DFT results

According to PBEsol+D3(BJ), the (001) surface of BaAg2GeS4 [I222] (11.9 Å film) (remark: doubtful: it includes the strain energy of another functional's geometry) has a surface formation energy of 0.7 J m⁻².